TASK predicts that a vacant arsenic site near the boundary between the Al2O3 overlayer and gallium-terminated GaAs(001) (1.7 Å into the GaAs from interface 1, the upper cation-terminated (001) face of GaAs against Al2O3, site bonded to 4 Ga) (remark: one site in one model; a metastable level in HSE06; the defect moves or rebonds away from this site; includes a wider rearrangement of the stack; not converged with the cell's size; the same calculation in HSE06 missed its lab check) has a 0/-1 CTL relative to the GaAs VBM of 0.67 eV and a -1/-2 CTL relative to the GaAs VBM of 0.96 eV.
TASK gives H_i in the interface region of HfO2 on Ga-terminated GaAs(001) (0.1 Å into the GaAs from interface 2, the lower cation-terminated (001) face of GaAs against HfO2, bonded to 1 O at charge +1, bonded to 1 Ga + 1 Hf at charge -1) (remark: one site in one model; a metastable level in HSE06; the H stays a proton, with its electrons on the stack's own atoms; the same calculation in HSE06 missed its lab check) a +1/0 CTL relative to the GaAs VBM of 1.13 eV and a 0/-1 CTL relative to the GaAs VBM of 0.66 eV.